Q: What does r2SCAN+SOC give for LuScS2F2 [Imma]?
A: The atomic volume is 15 A^3/atom.

Q: What does r2SCAN give for SrPtSe6 [P-1]?
A: The atomic volume is 32 A^3/atom.

Q: What does r2SCAN give for TiGeO4 [I-4m2]?
A: The atomic volume is 11 A^3/atom.

Task: estimate the HSE06+BSE result for CsCaSbCl6 [P312].
Answer: lowest direct exciton binding energy 1.221 eV, E_X (lowest bright state) 3.229 eV and real part of the complex refractive index at 589 nm with excitonic effects 1.982

Q: What does r2SCAN give for MgLa2ZrO6 [R-3] (on the lattice of MgLa2TiO6)?
A: The calculated E_g (direct) is 5.024 eV.

Task: estimate the PBEsol result for Ag4ZnCuAl2 [Cmmm] (on the lattice of Pd4ZnCuAl2).
Answer: lowest zone-centre optic mode frequency (negative when imaginary) -63.86 cm⁻¹

Q: What does r2SCAN give for Mg2ZnCdSe4 [I-4]?
A: The calculated density is 4.336 g/cm^3, the mean NN distance is 2.518 angstrom, the unit-cell edge length a is 5.919 angstrom, the unit-cell parameter c is 11.86 angstrom and the mean bond length between the Se site and its 4 nearest neighbours is 2.566 angstrom.

Task: estimate the LAK result for AlIn3P2AsSb [P1] (remark: doubtful: it includes the strain energy of another functional's geometry).
Answer: ΔE_mix vs. I-4 In4P2AsSb and I-4 Al4P2AsSb 5.590 meV atom⁻¹

Q: What does r2SCAN give for CuAsTe [Pnma]?
A: The average DOS within approximately ±0.4 eV of the Fermi level is 0.187 states/eV per atom.

Task: estimate the LDA result for sphalerite-type CdSe (remark: without LO-TO splitting).
Answer: top zone-centre optical mode 177 cm⁻¹
As measured, CdSe (F-43m) has a zone-centre TO phonon of 169 cm⁻¹ (zincblende, 300 K).

Q: What does r2SCAN give for Be2Zn3S5 [R3m] (remark: doubtful)?
A: The Tr(κ_L)/3 at room temperature is 19.63 W/m·K and the c-axis lattice thermal conductivity at room temperature is 13.90 W/m·K.

Q: What does HSE06+D3 give for SiSSe [C2/m] (-4.5% biaxial strain in the (001) plane)?
A: The calculated E_g (direct) is 3.616 eV, the elastic strain energy is 24.27 meV atom⁻¹ and the avg. in-plane stress (+ = tension) is -3.238 GPa.

Q: What does HSE06 give for Ti3NbRu4 [Pmmm]?
A: The E_f is -0.8 eV atom⁻¹.

Q: What does HSE06 give for MgAg2SiS4 [I-42m]?
A: The calculated electronic band gap is 2.7 eV.

Q: What does SCAN give for Ba3SrTaNbSe9 [P3m1] (remark: doubtful: it includes the strain energy of another functional's geometry)?
A: The E_f is -1.5 eV atom⁻¹.

Q: What does r2SCAN give for Ba3Be3AsP2H3 [R3]?
A: The calculated density is 4.504 g/cm^3, the mean NN distance is 1.934 angstrom, the unit-cell edge length a is 7.025 angstrom, the unit-cell parameter c is 14.98 angstrom, the average nearest-neighbor distance around P (CN = 3) is 2.340 angstrom and the average nearest-neighbor distance around As (CN = 3) is 2.447 angstrom.

Task: estimate the PBEsol result for ScAg5 [P-62m].
Answer: bulk modulus K 110 GPa

Task: estimate the SCAN result for InNbCu4 [F-43m].
Answer: total magnetic moment per atom 0.3 μ_B/atom

Task: estimate the PBEsol result for SrMoO4 [P4/nbm].
Answer: calculated density 4.804 g/cm^3, mean NN distance 1.913 angstrom, unit-cell edge length a 5.841 angstrom, unit-cell parameter c 5.016 angstrom and mean bond length between the Mo site and its 4 nearest neighbours 1.779 angstrom
In the lab, SrMoO4 (I41/a) shows a density of 4.662 g/cm³ (298 K).

Task: estimate the revTPSS result for PdPt5Sn2 [I4/mmm] (remark: doubtful: it includes the strain energy of another functional's geometry).
Answer: ΔE_mix vs. Pm-3m Pt3Sn and Pm-3m Pd3Sn -12.62 meV atom⁻¹

Task: estimate the rVV10 result for B2Cl3I3 [Pm] (at 3 GPa) (remark: without LO-TO splitting).
Answer: top zone-centre optical mode 870 cm⁻¹

Q: What does r2SCAN give for CaMg2Ag4 [I4/mmm]?
A: The calculated density is 6.083 g/cm^3, the mean NN distance is 2.831 angstrom, the unit-cell edge length a is 7.107 angstrom, the unit-cell parameter c is 5.622 angstrom and the mean bond length between the Ca site and its 20 nearest neighbours is 3.513 angstrom.

Q: What does HSE06 give for NbRhGe [F-43m] (+1% uniaxial strain along [110])?
A: The calculated electronic band gap is 1.3 eV.

Task: estimate the PBEsol result for Mg2In [I4/mmm].
Answer: atomic volume 23 A^3/atom